Simulation summary

According to HISS, Hf₂VS₂Se₃Te (Cm, #8) has a largest spin moment on one atom of 1.758 μB. According to HSE06, LaMnSbO₆ (P312, #149) (biaxially strained by -3% in the (10-10) plane) has a largest spin moment on one atom of 2.725 μB, an energy relative to the unstrained cell of 18.58 meV/atom and a mean in-plane stress, positive in tension of -7.675 GPa.